Calculated properties

LiRaP [#129] by r²SCAN+rVV10 => crystal density 5.63 g/cm³, E$_{hull}$ (compound itself excluded from the hull) -31 meV atom⁻¹, cohesive energy 3.28 eV per atom